Computed values

tetragonal GaHfRu2 [P4/mmm] / DFT-HSE06 / energy of formation -0.78 eV/atom
cubic Be4OSe3 [P-43m], -2% uniaxial strain along [110] / DFT (LDA) / energy relative to the unstrained cell 3.156 meV/atom / uniaxial stress, positive in tension -3.813 GPa
V6IrGe [Pm-3] / DFT-HSE06 / lowest optical phonon at the zone centre (negative if imaginary) 149.0 cm⁻¹
orthorhombic CN2Nb2Ru2 [Imm2] / DFT-HSE06 / volume 11.1 Å³/atom
AgSnP [R3m] / DFT-PBEsol / volume 26.5 Å³/atom
gamma'-molybdenum monocarbide [P63/mmc], at 8 GPa / PBEsol+DMFT / largest lasting moment of a d shell in the paramagnet 0.098 μB / largest instantaneous moment of a d shell 1.723 μB / mass enhancement of the quasiparticles 1.087
cubic CaF6Pd [Fm-3m], on the lattice of SrPdF6 / DFT-r2SCAN (remark: without LO-TO splitting) / top optical phonon 560 cm-1
MgHfIrAl [F-43m], on the lattice of MgHfIrGa / SCAN / density of states within about 0.2 eV of the Fermi level 0.180 states/eV per atom / mean Fermi velocity 3.177 10⁵ m/s
BiInO2S [P4mm] / DFT-PBEsol / static permittivity 38.5
FrLaO2 [P63/mmc] / DFT-r2SCAN / volume 21.9 Å³/atom
monoclinic Ba2BiNbO6 [C2/m], -0.8% uniaxial strain along [001] / DFT-r2SCAN / volume 15.7 Å³/atom
triclinic CaGe2O5 [P-1], +1% biaxial strain in the (100) plane / rigid-ion Morse (force field) / lowest optical phonon at the zone centre (negative if imaginary) 81.52 cm⁻¹
cubic FeNb3 [Fm-3m] / DFT-r2SCAN (remark: doubtful: a missing or small moment may come from starting with too little spin, or none; without LO-TO splitting) / top optical phonon 234 cm-1
CoIn2 [P4/mmm] / DFT-r2SCAN / resistivity times mean free path, ρλ (in the basal plane) 8.960 10⁻¹⁶ Ω m² / resistivity times mean free path, ρλ (along c) 18.84 10⁻¹⁶ Ω m²
orthorhombic AlAs4BIn2 [Amm2] / vdW-DF3-opt1 / volume 22.7 Å³/atom
cubic ordered Cs0.5K0.5Br [Fm-3m] / DFT-PBEsol / static permittivity 10.2
tetragonal PbRh4Si3Y4 [I4mm] / PET-MAD-S 1.6 (machine-learned potential) (remark: without LO-TO splitting) / top optical phonon 324 cm-1
tetragonal GaIrMn [I4mm], on the lattice of MnCoGa / HSE12s / net moment 1.67 μB/atom
rhombohedral Be3HgS3Se [R3m] / r²SCAN+D3(BJ) / hole mass (harmonic mean over directions) 0.698 m_e
Na2LaBiTe3S [Pm] / DFT-HSE06 (remark: doubtful) / mean electron mass 0.26 m_e
tetragonal Ga3Ir2Pd [P4/mmm], +3% shear strain between [100] and [001] / DFT-HSE06 / density of states within about 0.2 eV of the Fermi level 0.199 states/eV per atom / energy relative to the unstrained cell 2.685 meV/atom / shear stress 1.818 GPa
tetragonal ordered FeNi2Mg0.5Hg0.5N [I4/mmm] / DFT-PBEsol / net moment 0.39 μB/atom
rhombohedral ordered InP0.5As0.5 [R-3m] / DFT-PBEsol / energy of formation -0.07 eV/atom
In5P4Sb [Imm2], -3.6% biaxial strain in the (100) plane, other dimensions held / GFN1-xTB (tight binding) / energy relative to the unstrained cell 34.36 meV/atom / mean in-plane stress, positive in tension -5.817 GPa